Computed values

- gaseous Al2I6 in the saturated vapor over solid Al2I6, molecular solid, P21/c, 2 f.u. per primitive cell: PBE0-D4//rev-vdW-DF2 (remark: the same calculation in rev-vdW-DF2 missed its lab check on differences between like compounds; melting and decomposition are ignored; a very soft mode may overstate the entropy and pressure) mol. frac. at temp. where VP is 1 Torr 0.86
- gaseous YC12H42N3Si6 in the saturated vapor over solid Y2(C4H14NSi2)6 (C4H14NSi2 has SMILES C[SiH](C)[N-][SiH](C)C), molecular solid, P-1, 2 f.u. per primitive cell: r2SCAN-D4//rev-vdW-DF2 (remark: the same calculation in rev-vdW-DF2 missed its lab check on differences between like compounds; melting and decomposition are ignored; this method overstates metal-organics' vapor pressures, on average over tenfold) mol. frac. at temp. where VP is 1 Torr 1
- gaseous W2Br8S2 in the saturated vapor over solid W2Br8S2, molecular solid, P21/c, 2 f.u. per primitive cell: r2SCAN+rVV10//rev-vdW-DF2 (remark: the same calculation in rev-vdW-DF2 missed its lab check on differences between like compounds; melting and decomposition are ignored; the crystal's vibrations may need more k-points) mol. frac. at temp. where VP is 1 Torr 1.4e-07
- gaseous Hf2(C6H18N4Si)2(NMe2)4 in the saturated vapor over solid Hf2(C6H18N4Si)2(NMe2)4 (C6H18N4Si has SMILES CN(C)[Si]([N-2])(N(C)C)N(C)C), molecular solid, P21/c, 2 f.u. per primitive cell: r2SCAN+rVV10//rev-vdW-DF2 (remark: the same calculation in rev-vdW-DF2 missed its lab check on differences between like compounds; melting and decomposition are ignored) mol. frac. at temp. where VP is 1 Torr 1
- gaseous Ga2(dmae)2(Me)4 in the saturated vapor over solid Ga2(dmae)2(Me)4, molecular crystal, space group Pna21, hypothetical packing copied from the In analogue: PBE0-D4//rev-vdW-DF2 (remark: the same calculation in rev-vdW-DF2 missed its lab check on differences between like compounds; melting and decomposition are ignored; this method overstates metal-organics' vapor pressures, on average over tenfold) mol. frac. at temp. where VP is 1 Torr 0.97
- gaseous Ga2(C4H7O3)2(Me)4 in the saturated vapor over solid Ga2(C4H7O3)2(Me)4 (C4H7O3 has SMILES COC(=O)C(C)[O-]), molecular solid, P21/c, 2 f.u. per primitive cell: r2SCAN+rVV10//rev-vdW-DF2 (remark: the same calculation in rev-vdW-DF2 missed its lab check on differences between like compounds; melting and decomposition are ignored) mol. frac. at temp. where VP is 1 Torr 0.89
- gaseous InC12H27O3 in the saturated vapor over solid In2(OtBu)6, molecular crystal, space group P-1, 1 formula unit per primitive cell, an ordered model of a disordered crystal: r2SCAN+rVV10//rev-vdW-DF2 (remark: the same calculation in rev-vdW-DF2 missed its lab check on differences between like compounds; melting and decomposition are ignored; a very soft mode may overstate the entropy and pressure) mol. frac. at temp. where VP is 1 Torr 3.8e-07
- gaseous Ta2(OiPr)8(OMe)2 in the saturated vapor over solid Ta2(OiPr)8(OMe)2, molecular solid, space group: P-1, formula units per primitive cell: 1: PBE0-D4//rev-vdW-DF2 (remark: the same calculation in rev-vdW-DF2 missed its lab check on differences between like compounds; melting and decomposition are ignored; this method overstates metal-organics' vapor pressures, on average over tenfold; a very soft mode may overstate the entropy and pressure) mol. frac. at temp. where VP is 1 Torr 0.32